Calculated properties

## InClF₂ (space group C222₁)
G0W0@r²SCAN results
theoretical E_g^QP (G₀W₀): 5.63 eV

## In5O5(OH)Cl4 (space group P21/m)
G0W0@r²SCAN results
theoretical E_g^QP (G₀W₀): 4.28 eV